First-principles data

Task: estimate the r²SCAN+U result for La2MgCoO6 in R-3.
Answer: largest atomic moment 0.97 μB, magnetisation 0.00 T and lead of parallel spins over the best other order -1 meV per magnetic atom

Task: estimate the r2SCAN result for monoclinic Sr2CoIrO6 in C2/m.
Answer: largest atomic moment 2.78 μB, magnetisation 0.58 T, size of the spin polarisation at Fermi level 100 % and lead of parallel spins over the best other order 7 meV per magnetic atom

Q: What does r2SCAN give for hexagonal NaNb3O6 in P6322?
A: The largest atomic moment is 0.22 μB, the magnetisation is 0.00 T and the lead of parallel spins over the best other order is -48 meV per magnetic atom.

Q: What does PBE give for cubic Gd4Ir3 in I-43d?
A: The largest atomic moment is 6.93 μB, the magnetisation is 0.00 T, the size of the spin polarisation at Fermi level is 0.0 % and the lead of parallel spins over the best other order is -4 meV per magnetic atom.

Task: estimate the r2SCAN result for tetragonal LaCo3PtBe4 in I4mm.
Answer: largest atomic moment 1.27 μB, magnetisation 0.00 T, size of the spin polarisation at Fermi level 0.0 % and lead of parallel spins over the best other order -5 meV per magnetic atom

Q: What does PBE give for GdV2B6 in Immm?
A: The largest atomic moment is 6.89 μB, the magnetisation is 0.89 T, the size of the spin polarisation at Fermi level is 25 % and the lead of parallel spins over the best other order is 3 meV per magnetic atom.

Task: estimate the HSE06 result for Cs2MnF5 in P4/mmm.
Answer: largest atomic moment 3.28 μB, magnetisation 0.00 T and lead of parallel spins over the best other order -32 meV per magnetic atom

Task: estimate the r²SCAN+U result for NbMoF6 in Fm-3m.
Answer: largest atomic moment 1.70 μB, magnetisation 0.08 T and lead of parallel spins over the best other order -85 meV per magnetic atom